Calculated properties

[r²SCAN] antiperovskite Sc3InB: bulk modulus B0 = 83 GPa
[r²SCAN] tetragonal LaIr2In7 (I4/mmm, tetragonal): mean formation energy of a set of vacancies = 1.20 eV